Calculated properties

1. undercoordinated Si site (one dangling bond, three bonds to O) occupied by Al instead of Si near the interface of SiO2 on {0001}-oriented 4H-SiC, 4.6 Å from interface 1 on the amorphous SiO2 side, Si-face (0001) 4H-SiC/SiO2 interface: HISS (remark: one site in one model; a hybrid's energy for a metal is a doubtful reference; not checked against measurements) passivation reaction energy (negative if exothermic) exchanging atoms with fcc Al and Si (Fermi level at mid-gap of 4H-SiC) -1.28 eV
2. baddeleyite (zirconium dioxide), Hf(Zr)-Nb(Zr) pair, q = -1, S = 1, approximate C1 symmetry: HSE combined contribution of all hafnium atoms to the net spin magnetisation 0.00 electrons, combined contribution of all niobium atoms to the net spin magnetisation 1.47 electrons, combined contribution of all oxygen atoms to the net spin magnetisation 0.41 electrons, combined contribution of all zirconium atoms to the net spin magnetisation 0.12 electrons
3. single interstitial Sb atom in a-NbN, initial guess: largest voids, structure relaxed, mean across sites: r²SCAN (remark: a learned potential made the glass) Sb Bader charge at the local minimum -0.65 e, volume of the Bader basin of Sb at its resting site 25.2 Å³, μ(Sb) at the equilibrium site 0 μ_B, nearest-neighbor distance of Sb in the relaxed structure 2.71 Å
4. elementary step cyclo[C(CH2CH3)(SiCl)CHCHCHCH]* → cyclo[C(CH2CH3)(Si)CHCHCHCH]* + Cl* on the Co/Si-terminated CoSi2(110) surface: r2SCAN+rVV10//rev-vdW-DF2 (remark: the same calculation in rev-vdW-DF2 missed its lab check) activation energy (Ea) relative to the adsorbed reactant state 0.56 eV
5. wurtzite AlN [P63mc], Li on Al's site, charge 0, spin 1, about Cs symmetry, nucleus: Al with 4 N at 1.87 to 1.89 Å, 1.89 Å from the atom with the most spin, mean of 2 alike: HSE (remark: the sign means little, as η is near 1) ²⁷Al nuclear quadrupole coupling constant (NQCC) -3.75 MHz, quadrupole asymmetry parameter 0.96
6. Si vacancy on the Si-terminated (101) surface of C11b MoSi2, lowest-energy termination, no surface reconstruction: RPBE + transition-state theory with r2SCAN vibrations (remark: the same calculation in r2SCAN missed its lab check on pure metals' adatoms; this ideal face wouldn't be stable in equilibrium; may not be converged with the cell's size) log10 of the surface mass-transport diffusivity δD (cm³/s) at 100 °C across [010], stoichiometric crystal -47.0, log10 of the surface mass-transport diffusivity δD (cm³/s) at 300 °C across [010], stoichiometric crystal -33.5, log10 of the surface mass-transport diffusivity δD (cm³/s) at 400 °C across [010], stoichiometric crystal -29.7
7. bromellite (beryllium oxide), point defect Na(i), in the lowest-energy configuration along its migration path: r²SCAN (remark: not checked against measurements) minimum principal component of the elastic dipole tensor, charge state +1, Fermi level at the valence band maximum (positive for expansion) 15.0 eV, median eigenvalue of Pij for q = +1 and EF = Ev (positive = lattice expansion) 15.4 eV, largest elastic dipole eigenvalue at charge +1, Fermi energy at the valence-band maximum (positive if the lattice expands) 29.6 eV
8. gaseous Ni(CH3CH(CH3)O)(tmeda)Cl, tmeda: tetramethylethylenediamine: PBE0-D3(BJ)//ωB97X-D3(BJ) singlet–triplet splitting E(S) − E(T) 38.8 kJ mol⁻¹
9. amorphous In-Ga-Zn-O (In:Ga:Zn = 2:3:1), In atom (bonded to 5 O; 3.23 Å from the defect) at an O vacancy (charge +2; the missing O was bonded to 1 In, 1 Ga and 1 Zn; nearest metals Zn at 2.3 Å, In at 2.4 Å, Ga at 2.6 Å, In at 3.0 Å and In at 3.2 Å): r²SCAN (remark: not checked against measurements; a learned potential made the glass; includes a lasting rearrangement of the glass; without the cell's charged background, about 0.2 eV higher per unit of positive charge; with the core hole its sign may differ) initial-state chemical shift of the In 1s binding energy from its mean in the defect-free film -0.05 eV, initial-state ΔBE(In 1s) vs. the same atom without the defect -0.17 eV
10. cubic rhodium aluminide [Pm-3m, no. 221], point defect Na(Al), chemical-potential range limited by precipitation of the pure elements or by vacancies forming spontaneously, without other compounds as competing phases: r²SCAN (remark: not checked against measurements) defect formation energy of dissolved Na, Rh-rich chemical potentials, bulk Na reference 0.18 eV, defect formation energy of dissolved Na, Al-rich chemical potentials, bulk Na reference 1.96 eV
11. β-Si3N4(0001) (NH2: 6.0/nm², NH: 6.0/nm²), reaction N-Zr(C5H5)(NMe2)2* + NH3 + NH3 → N-Zr(C5H5)(NH2)(NMe2)* + HNMe2 + NH3 (co-reactant's ligand exchange; following N-H* + ZrCp(NMe2)3 → N-Zr(C5H5)(NMe2)2* + HNMe2; the grafted Zr is bonded to one NH of the surface), slab area 1.50 nm² per cell: r2SCAN+rVV10 H-N distance at the transition state (a bond that the reaction forms, shorter of two) 1.11 Å, H-N distance at the transition state (a bond that the reaction forms, longer of two) 1.44 Å, TS bond length of the new Zr-N bond 2.32 Å, transition-state N-H bond length, shorter of the two bonds broken 1.19 Å, interatomic N-H distance at the TS for the longer of two bonds that break 1.58 Å, saddle-point distance R(Zr···N) of the bond broken in the reaction 2.39 Å
12. 3C-gallium phosphide, point defect Hf(Ga), charge 0, spin 1/2, about D2 symmetry, nucleus: Ga with 4 P at 2.35 to 2.36 Å, 3.9 Å from the atom with the most spin, mean of 4 alike, the higher in isotropic coupling's size of 2 such: DD-PBE0 on HSE06 geometries spin density integrated over the atom's Voronoi cell 0.012 electrons
13. clean Ir(111), C atom (bonded to H and 2 C, and to Ir of the surface; C-C 1.48 to 1.51 Å, C-surface Ir 2.10 Å; one of 3 alike) of intact adsorbed RuCp2, areal coverage of 0.98 per square nanometer: r2SCAN ΔSCF on r2SCAN+rVV10 geometries (remark: not checked against measurements; partly dissociated, with a bond stretched by over 18%; at best metastable, as a reacted form is lower) EB(C 1s) + Φ(adsorbate-free surface) − EB(C 1s, C bonded to H, 2 C and Ru in RuCp2 gas) -0.89 eV, initial-state part of the C 1s shift (relative to C bonded to H, 2 C and Ru in gaseous RuCp2, after adding the adsorbate-free surface's work function) 1.62 eV, final-state (screening) part of the C 1s shift (relative to C bonded to H, 2 C and Ru in gaseous RuCp2, after adding the adsorbate-free surface's work function) -2.51 eV
14. trigonal Pt2Al3 [P-3m1, no. 164], unsupported 2.99-nm-thick nanosheet with (10-10) faces, made, 25 atomic layers thick, Al-terminated top and bottom, current in the [1-210] direction at 300 K, site-projected within atomic spheres: r²SCAN layer-resolved ballistic conductance fraction (layer 1 from the top, Al plane) 1.1 %, layer-resolved ballistic conductance fraction (layer 2 from the top, mixed Al–Pt plane) 4.2 %, layer-resolved ballistic conductance fraction (layer 3 from the top, mixed Al–Pt plane) 4.8 %, layer-resolved ballistic conductance fraction (layer 4 from the top, Al plane) 0.7 %, layer-resolved ballistic conductance fraction (layer 5 from the top, mixed Al–Pt plane) 5.9 %, layer-resolved ballistic conductance fraction (layer 6 from the top, mixed Al–Pt plane) 6.4 %
15. monoclinic hafnia [P21/c, no. 14], S(O)-S(O) pair, charge +1, spin 1/2, on the O site with 3 Hf at a mean 2.08 Å and the O site with 3 Hf at a mean 2.08 Å, about C1 symmetry, nucleus: S with 4 Hf at 2.40 to 3.08 Å and 1 S at 2.54 Å, part of the defect, 2.54 Å from the atom with the most spin: HSE (remark: this charge is never the stable one) ³³S quadrupolar coupling constant CQ -18.2 MHz, quadrupole asymmetry parameter 0.41, spin density integrated over the atom's Voronoi cell 0.290 electrons, net s-electron spin within the atom's projector augmented-wave sphere 0.020 electrons, PAW-sphere p spin population of the atom 0.173 electrons, atomic d spin population ρd (PAW sphere) 0.011 electrons
16. amorphous In-Ga-Zn-O (In:Ga:Zn = 3:2:1), O atom (bonded to 2 Ga and 1 Zn; 3.03 Å from the defect) at interstitial H (charge -1; as H on metal; nearest metals Zn at 1.8 Å, In at 1.9 Å, Ga at 2.6 Å, Ga at 3.0 Å and In at 3.0 Å): r²SCAN (remark: such values missed their lab check; a learned potential made the glass; usually not the lowest form at this charge) C_Q(¹⁷O) 5.02 MHz, η (EFG) 0.62
17. amorphous In-Ga-Zn-O (In:Ga:Zn = 1:1:4), O atom (bonded to 1 In, 2 Ga and 1 Zn; to 1 In, 1 Ga and 1 Zn without the defect; 3.21 Å from the defect) at an O vacancy with one H 4.2 Å away (charge -1; as H on metal; the missing O was bonded to 1 In and 3 Zn; the metals nearest to the vacant site are Ga at 1.5 Å, In at 1.8 Å, Zn at 2.5 Å, Zn at 2.6 Å and Zn at 3.3 Å): HSE06 on r2SCAN geometries (remark: such values missed their lab check; a learned potential made the glass; metals trap two of the electrons, and in HSE06 such forms are almost never as stable as charge +1) C_Q(¹⁷O) 3.28 MHz
18. cubic trinickel silicide [Pm-3m, no. 221], zinc diffusion by exchange with a vacancy, replacing nickel, with a nickel-site vacancy as its partner: RPBE on r2SCAN geometries (remark: not checked against measurements) solute–vacancy binding energy (positive = attractive) 0.15 eV
19. (100) surface of Si0.5Ge0.5 with each dimer capped by OH at silicon and H at germanium, the groups alternating sides along the row, Cl atom (bonded to Ge of the surface) of reacted Cl2 (split into Cl (on Ge) and Cl (on Si)), areal coverage of 0.82 per square nanometer: PBEsol ΔSCF on r2SCAN+rVV10 geometries (remark: not checked against measurements; one random arrangement of the alloy; other products may be lower) Cl 2p3/2 core-level shift with respect to Cl bound to another Cl in gaseous Cl2 -4.69 eV
20. N2H4 adsorbed on Ru(10-15) precovered with 1.2 chd per nm², 1.69 nm² cell, chd: 1,3-cyclohexadiene: r2SCAN+rVV10//rev-vdW-DF2 (remark: the same calculation in rev-vdW-DF2 missed its lab check on clean surfaces) energy of adsorption (negative = exothermic) -1.78 eV
21. gaseous GeMe(vinyl), name: methyl(vinyl)germanium: binary-encounter-Bethe (BEB) theory on G0W0 levels//ωB97X-D3(BJ) (remark: not checked against measurements) total electron impact ionisation cross-section at 70 eV 12.7 Å², total electron impact ionisation cross-section at 100 eV 12.0 Å², total electron impact ionisation cross-section at 200 eV 9.07 Å², total electron impact ionisation cross-section at 500 eV 5.14 Å², total electron impact ionisation cross-section at 1000 eV 3.07 Å²
22. H–Si(100)(2×1) with one Si–H bond per dimer atom, band of the Si-C stretch of CH2 bonded to C and Si (one mode per cell) at the reacting site after the step Si-H* + Si(nPr)Cl3 → Si-Si(nPr)Cl2* + HCl, supercell cross-section 1.2 nm²: GGA-PBEsol (remark: the product may have lower forms) average length of the stretching bonds 1.867 Å
23. amorphous In-Ga oxide (In:Ga = 1:5), O atom (bonded to 1 In and 3 Ga; to 1 In and 2 Ga without the defect; 3.67 Å from the defect) at interstitial H (charge -1; as a hydroxyl; nearest metals Ga at 2.6 Å, In at 2.7 Å, Ga at 2.8 Å, Ga at 3.1 Å and Ga at 3.2 Å): HSE06 on r2SCAN geometries (remark: such values missed their lab check; a learned potential made the glass; metals trap two of the electrons, and in HSE06 such forms are almost never as stable as charge +1; includes a lasting rearrangement of the glass) C_Q(¹⁷O) -2.26 MHz
24. polar orthorhombic (Pca21) ZrO2 with Mg on 6.25% of the cation sites and Nb on 12.5% of the cation sites, stress-free, Zr26Nb4Mg2O64 SQS supercell, one configuration: r2SCAN+rVV10 volume per cation 33.43 Å³, d_polar, anion average, referenced to fluorite sites 0.276 Å
25. atomic bromine adsorbed on molybdenum (321) with bromine preadsorbed at 7.2 atoms/nm², cell cross-section 1.11 nm^2: rev-vdW-DF2 shortest interfacial Br–Mo bond, adsorbate Br to surface Mo 2.58 Å
26. Ru replacing Ni at the Σ5 (310) symmetric tilt boundary about [001] in fluorite-structured NiSi2, substitutional at the most open Ni site, one solute per 0.92 nm²: r²SCAN (remark: not checked against measurements) segregation energy relative to a substitutional site in bulk NiSi2 (negative = favorable segregation) 0.22 eV
27. near-interface oxygen vacancy in a-SiO2/a-InGaZnO4, d_int = 0.7 Å (in a-InGaZnO4, from interface #2): HISS (remark: one site in one model; one charge is only metastable; the same calculation in HSE06 missed its lab check) (0/-1) charge transition level above the a-InGaZnO4 VBM 5.07 eV
28. vacancy on an O site near the interface of nitrided SiO2 with Si(001), 0.9 Å into the Si from interface 1, at a site bonded to 2 Si, Fermi level at the VBM of Si, against O2 molecules: HISS (remark: one site in one model; not checked against measurements) formation energy of the 0 charge state 4.92 eV, formation energy of the -1 charge state 8.22 eV, formation energy of the -2 charge state 10.12 eV
29. Ga diffusion along the Σ3(111)[1-10] symmetric tilt GB in fcc Cu: r²SCAN (remark: this method missed its lab check) diffusion barrier of the Ga_CuV_Cu pair along [1-10] 0.81 eV, diffusion barrier of the Ga_CuV_Cu pair along [11-2] 0.81 eV
30. Ta monomer on bare RuAl(110): RPBE (remark: the same calculation in r2SCAN+rVV10 missed its lab check on barriers) lowest hopping diffusion barrier 1.574 eV
31. La/Sc co-doped CaTiO3 perovskite (4 La replacing Ca and 4 Sc replacing Ti per 8 f.u.), one SQS realization, zero-stress geometry, s.g. P1, a ≤ b ≤ c in pseudocubic notation: DFT-LDA (remark: not checked against measurements; the perovskite cell's tilts and polarity may come from its cation order; includes local shifts around the defects) mean polar displacement Δ_Ti along a 0.015 Å, mean Ti polar displacement along the b axis 0.008 Å, avg. Ti polar shift ∥ c 0.036 Å
32. B2H6 on freestanding 1L-WS2, associative (non-dissociative) adsorption at 0.72 nm⁻²: RPBE-D3//r2SCAN+rVV10 (remark: not checked against measurements) adsorption energy, defined as E(adsorbate/surface) − E(surface) − E(free adsorbate) -0.27 eV